When HgMg2SeSTe in Cm, #8 is calculated with AK13, the mean electron effective mass is 0.28 m_e. When GaAl4P2As3 in I-4m2, #119 is calculated with LDA (remark: doubtful), the mean electron effective mass is 0.33 m_e. When LuAlO3 in Pm-3m, #221 is calculated with HSE06, the mean electron effective mass is 0.44 m_e. When SbAs5S3Se6 in Cm is calculated with r2SCAN+D3(BJ), the mean electron effective mass is 0.18 m_e. We ran SCAN+rVV10 on Ca2AsH in P4/nmm and found that its mean electron effective mass is 0.58 m_e. When CsCuCdS2 in Cmme, #67 is calculated with vdW-DF2, the mean electron effective mass is 0.34 m_e. When 9R-BaGeO3 in R-3m is calculated with mBJ, the mean electron effective mass is 0.41 m_e. When KHfO3 in C2/m is calculated with TASK (remark: doubtful), the mean electron effective mass is 3.02 m_e. When a sheet of SbTeCl in P3m1, #156 (layer count 2) is calculated with MS2, the mean electron effective mass is 0.17 m_e. We ran GLLB-SC on Cd6MgZnS6Se2 in Fmm2, #42 and found that its mean electron effective mass is 0.17 m_e. When WMoSSe3 in P2_1/m, #11 is calculated with HISS (remark: doubtful), the mean electron effective mass is 0.77 m_e. We ran r2SCAN+D3(BJ) on GaAlSe3 in Cmc2_1, #36 and found that its mean electron effective mass is 0.20 m_e.